Calculated properties

| crystal | symmetry | functional | result |
|---|---|---|---|
| Mo4O8Sr | P-1 | r2SCAN | bulk modulus 108 GPa |
| Cs2InNaSb2 | Ibam | r2SCAN+rVV10 | theoretical band gap 1.0 eV |